r2SCAN+rVV10 predicts that rhombohedral GeTe (germanium monotelluride) [No. 166] has an absorption of a small sphere in water (400 to 700 nm) of 6.2 μm²/μm³ and an absorption of a small sphere in water (700 to 1350 nm) of 2.1 μm²/μm³. r2SCAN meta-GGA predicts that tetragonal GdMn₄Al₈ [No. 139] has an absorption of a small sphere in water (400 to 700 nm) of 15 μm²/μm³ and an absorption of a small sphere in water (700 to 1350 nm) of 5.6 μm²/μm³. r2SCAN meta-GGA predicts that hexagonal NbFe₆Ge₆ [No. 191] has an absorption of a small sphere in water (400 to 700 nm) of 10 μm²/μm³ and an absorption of a small sphere in water (700 to 1350 nm) of 4.1 μm²/μm³. r2SCAN meta-GGA predicts that triclinic Mo₂Al₁₃ [No. 2] has an absorption of a small sphere in water (400 to 700 nm) of 6.6 μm²/μm³ and an absorption of a small sphere in water (700 to 1350 nm) of 3.0 μm²/μm³.